DFT-r2SCAN gives MgAg2SiSe3S [Cm] an electron Frohlich coupling of 0.451, an electron polaron binding of 15 meV, an electron polaron mass of 0.21 m_e, a hole Frohlich coupling of 1.06, a hole polaron binding of 36 meV and a hole polaron mass of 1.2 m_e.
r2SCAN with spin–orbit coupling gives CrCu2S4 [I-42m] (remark: The undoped crystal's own electrons and holes change the coefficient by 10 μV/K or more up to 10¹⁹ per cm³ at 600 K and up to 10²⁰ at 900 K, and the second set's often at heavier doping and lower temperature too. Those values hang on the gap, and on giving electrons and holes the same relaxation time. r2SCAN usually makes a gap too narrow. HSE06 gives these bands a gap of 1.15 eV) a undoped Seebeck coefficient (300 K) of 335 μV/K, a undoped Seebeck coefficient (600 K) of 229 μV/K and a undoped Seebeck coefficient (900 K) of 188 μV/K.
DFT-r2SCAN gives Pb3TiO5 [P21] a largest Pockels coefficient of 3.16 pm/V, a largest n3r of 35.2 pm/V and a largest n3r over the permittivity along the field of 2.11 pm/V.
DFT-HSE06 predicts that UCaBa2O6 [P21/c] has an electronic permittivity of 3.75, a refractive index of 1.94, a birefringence of 0.019, a reflectance below the gap of 0.102 and an electronic polarisability of 18.7 Å³ per formula unit.